Calculated properties

Calculations on the neutral Ag vacancy (next to 11 Ag and 1 Sc) in Ag8 Sc1 (I4/mmm) (27-atom cell) with HSE12s yield a density of states within about 0.4 eV of the Fermi level of 0.374 states/eV per atom.

Calculations on a neutral Ta-on-Fe antisite in Fe1 Ta6 V1 (I4/mmm) (32-atom cell) with DFT-r2SCAN yield a density of states within about 0.4 eV of the Fermi level of 1.069 states/eV per atom.

Calculations on AlB2-type ZrB<sub>2</sub> with DFT-HSE06 yield a density of states within about 0.4 eV of the Fermi level of 0.090 states/eV per atom.

Calculations on the neutral Hf vacancy (site 2 of 4) in C6 Hf4 Ta1 V1 (P1) (36-atom cell) with r2SCAN+rVV10 yield a density of states within about 0.4 eV of the Fermi level of 0.238 states/eV per atom.

With r2SCAN+rVV10+SOC, we obtain for Hf2 In1 Nb2 (I4/mmm) a density of states within about 0.4 eV of the Fermi level of 0.846 states/eV per atom.

Calculations on In8N3Sb5 (Cm) with DFT (LDA) yield a density of states within about 0.4 eV of the Fermi level of 0.241 states/eV per atom.

With DFT-r2SCAN, we obtain for P substituting for C (next to 3 Mo and 3 Zr) in C4 Mo1 Ti1 Zr2 (R3m) (1 in 16) (remark: doubtful: the cell, or its vacuum, may be too small for this result) a density of states within about 0.4 eV of the Fermi level of 0.191 states/eV per atom.

Calculations on Mo substituting for Mn in Al1 Co4 Ge1 Mn2 (R-3m) (1 in 8) with DFT-PBEsol yield a density of states within about 0.4 eV of the Fermi level of 0.450 states/eV per atom, a spin polarisation near the Fermi level of 69.47 %, a net spin moment of the cell of 35 μB and a largest spin moment on one atom of 2.893 μB.

With WC, we obtain for Bi substituting for Ti in Au1 H3 Ti3 (Pm-3n) (1 in 12) a density of states within about 0.4 eV of the Fermi level of 0.610 states/eV per atom.

Calculations on Sc substituting for Sr in O6 Sr2 Ta1 Ti1 (Fm-3m) (1 in 8) with DFT-r2SCAN (remark: doubtful: the cell's symmetry or starting geometry may have kept it from a lower structure) yield a density of states within about 0.4 eV of the Fermi level of 0.379 states/eV per atom.

With DFT-HSE06, we obtain for a neutral B interstitial defect in Ag1 Al3 Cu4 (Pmma) (32-atom cell) a density of states within about 0.4 eV of the Fermi level of 0.172 states/eV per atom.

With DFT (LDA), we obtain for Rh substituting for Co in Co1 Hf3 (Cmcm) (25% Rh) a density of states within about 0.4 eV of the Fermi level of 1.170 states/eV per atom.

Calculations on In substituting for Ag in Ag1 Au2 Mg2 (P4/mbm) (1 in 8) with DFT-r2SCAN yield a density of states within about 0.4 eV of the Fermi level of 0.284 states/eV per atom.

Calculations on a neutral Al-on-Si antisite in Al1 Co1 Si1 (F-43m) (24-atom cell) with rev-vdW-DF2 yield a density of states within about 0.4 eV of the Fermi level of 0.631 states/eV per atom.

With optB88-vdW, we obtain for CsCl-type RhIn (Pm-3m) a density of states within about 0.4 eV of the Fermi level of 0.526 states/eV per atom.

Calculations on Zr substituting for Ru in RuO2 (P42/mnm) (12.5% Zr) with DFT (LDA) yield a density of states within about 0.4 eV of the Fermi level of 0.666 states/eV per atom.

Calculations on the neutral Al vacancy in Al2 N1 Y6 (Fm-3m) (36-atom cell) with DFT-PBEsol yield a density of states within about 0.4 eV of the Fermi level of 0.858 states/eV per atom.

With DFT-PBEsol, we obtain for Nb substituting for W (next to 8 V and 6 W) in Ta1 V2 W3 (P4/mmm) (1 in 12) a density of states within about 0.4 eV of the Fermi level of 0.869 states/eV per atom.

Calculations on Au substituting for Fe in L12 Fe<sub>3</sub>Ga (1 in 24) with DFT-PBEsol yield a density of states within about 0.4 eV of the Fermi level of 0.655 states/eV per atom, a spin polarisation near the Fermi level of -27.53 %, a net spin moment of the cell of 52.65 μB and a largest spin moment on one atom of 2.400 μB.

Calculations on Bi substituting for Te in a sheet of S3 Ta1 Te1 W1 (1 in 6) with DFT-HSE06 yield a density of states within about 0.4 eV of the Fermi level of 0.330 states/eV per atom.

With DFT-r2SCAN, we obtain for Sb substituting for Sn in CoSn2 (I4/mcm) (6.25% Sb) a density of states within about 0.4 eV of the Fermi level of 0.490 states/eV per atom.

With DFT-HSE06, we obtain for Np4 O3 S1 (Pm-3m) (remark: doubtful) a density of states within about 0.4 eV of the Fermi level of 0.333 states/eV per atom and a spin polarisation near the Fermi level of 7.61 %.

With MS0, we obtain for Mg3Ta2TiOs6 (Cmmm) a density of states within about 0.4 eV of the Fermi level of 0.725 states/eV per atom and an energy of mixing from MgTaOs2 and MgTiOs2 in the P4/mmm structure of -7.486 meV/atom.

Calculations on Mg1 Pt2 Si2 Sr1 (P-3m1) with r2SCAN+SOC yield a density of states within about 0.4 eV of the Fermi level of 0.365 states/eV per atom.